Compound & Case & Functional & Remark & Result \\
\hline
HfCp(NMe2)3 adsorbed on bare bixbyite Y2O3(111) & molecular adsorption, coverage 0.52 nm⁻² & r²SCAN+rVV10 & not checked against measurements & adsorption energy (negative if bound) -2.87 eV \\
atomic N adsorbed on α-quartz SiO2(0001) with 9.7 geminal silanols per nm² & coverage of 0.70 × 10¹⁴ cm⁻² & RPBE-D3//r²SCAN+rVV10 & the same calculation in r2SCAN+rVV10 missed its lab check; at best metastable, as a reacted form is lower in r2SCAN+rVV10 & adsorption energy (negative if bound) -0.08 eV; adsorption energy (against half a free N2 molecule) 4.98 eV \\
SiI3CH3 adsorbed on Cu(111) & - & r²SCAN+rVV10//rev-vdW-DF2 & the same calculation in rev-vdW-DF2 missed its lab check & adsorption energy (negative if bound) -1.14 eV; formation energy (against CH4(g), SiH4(g), HI(g) and H2(g)) -3.18 eV \\
CH3CH(CH3)NH2 adsorbed on NiAl(110) exposing both Al and Ni atoms & - & optB88-vdW//rev-vdW-DF2 & the same calculation in rev-vdW-DF2 missed its lab check & adsorption energy (negative if bound) -1.20 eV; formation energy (against CH4(g), NH3(g) and H2(g)) 0.88 eV \\
BiMe3 adsorbed on hydroxylated α-Al2O3(0001), with 15.3 bridging OH per nm² & molecular adsorption, coverage 0.73 nm⁻² & ωB97M-V//r²SCAN+rVV10 & not checked against measurements & adsorption energy (negative if bound) -0.55 eV \\
atomic Cl adsorbed on β-Si3N4(0001) with 6.0 Si-H and 6.0 NH per nm² & coverage 0.67 per nm² & r²SCAN+rVV10 & not checked against measurements; the gap nearly closes, so it's sensitive to the cell and method & adsorption energy (negative if bound) -1.14 eV; adsorption energy (against half a free Cl2 molecule) 0.17 eV \\
CH2CCHC(CH2)OH adsorbed on Mo(111) & - & RPBE//rev-vdW-DF2 & the same calculation in rev-vdW-DF2 missed its lab check & adsorption energy (negative if bound) -2.21 eV; formation energy (against CH4(g), H2O(g) and H2(g)) 6.10 eV \\
AlMe2Cl adsorbed on hydroxylated monoclinic ZrO2(-111), with 4.5 bridging OH per nm² & coverage 0.75 per nm², intact & HSE06-D3//r²SCAN+rVV10 & not checked against measurements; partly dissociated, with a bond stretched by over 18%; counts from the monomer, though the vapour can be largely dimers; a bond of the surface opens & adsorption energy (negative if bound) -3.07 eV \\
HF adsorbed on fluorinated hexagonal La2O3(0001), with 15.0 F per nm² & molecular adsorption, coverage 0.83 nm⁻² & ωB97M-V//r²SCAN+rVV10 & not checked against measurements; one of several forms of this termination; the surface is metastable, as it has a lower form & adsorption energy (negative if bound) -0.59 eV \\
AlCl3 adsorbed on hydroxylated monoclinic HfO2(-111), with 2.3 terminal OH, 2.3 bridging OH and 2.3 H2O per nm² & molecular adsorption, coverage 0.76 nm⁻² & r²SCAN+rVV10 in VASP & not checked against measurements; counts from the monomer, though the vapour can be largely dimers; a bond of the surface opens & adsorption energy (negative if bound) -3.03 eV \\
SiH2Br2 adsorbed on Si-terminated C54-TiSi2(111) & - & RPBE//rev-vdW-DF2 & the same calculation in rev-vdW-DF2 missed its lab check; some starts fell apart, so it may be short-lived & adsorption energy (negative if bound) 0.31 eV; formation energy (against HBr(g), SiH4(g) and H2(g)) -1.07 eV \\
CF2/Si(100)-(2×1)-H (one H bonded to each dimer atom) & molecular adsorption, coverage 0.85 nm⁻² & HSE06-D3//r²SCAN+rVV10 & not checked against measurements; at best metastable, as a reacted form is lower in r2SCAN+rVV10 & adsorption energy (negative if bound) -0.18 eV \\
AlH2(CH3) adsorbed on Al3Sc(111) exposing both Al and Sc atoms & - & RPBE//rev-vdW-DF2 & the same calculation in rev-vdW-DF2 missed its lab check; some starts fell apart, so it may be short-lived & adsorption energy (negative if bound) -1.42 eV; formation energy (against Al(s), CH4(g) and H2(g)) 0.13 eV \\
BF3/O-terminated TiN(111), the O filling every site of the would-be next N layer & molecular adsorption, coverage 1.08 nm⁻² & vdW-DF2 & not checked against measurements; an idealized termination & adsorption energy (negative if bound) -0.28 eV \\
atomic I adsorbed on Al-terminated θ-CuAl2(001) & - & rev-vdW-DF2 & this method missed its lab check & adsorption energy (negative if bound) -2.84 eV; formation energy (against HI(g) and H2(g)) -1.72 eV \\
SiCl2 adsorbed on the Si-terminated CoSi2(111) surface & - & optB88-vdW//rev-vdW-DF2 & the same calculation in rev-vdW-DF2 missed its lab check & adsorption energy (negative if bound) -2.19 eV; formation energy (against HCl(g), SiH4(g) and H2(g)) -2.44 eV \\